thermal Rh ALD on Rh(211) with [Rh(hfac)(CO)2] as precursor and NH3 as co-reactant, doses: 10 Pa for 2 s then 100 Pa for 10 s, with 5 s purges, hfac: hexafluoroacetylacetonate by a mean-field microkinetic model on r²SCAN+rVV10//rev-vdW-DF2 (worse than guessing on published processes) (remark: this model missed its lab check; every site acts as a step edge in the model; the precursor already loosens a ligand as it lands; the model has no sink for the precursor's carbon, so any that stays limits growth; the slab's lower magnetic state isn't used; no growth of Rh, with solid C favoured; that may be false, as this functional puts deposition too far uphill) → net Rh growth per cycle (100 °C) 0.012 atoms/nm², net Rh growth per cycle (200 °C) 0.00 atoms/nm²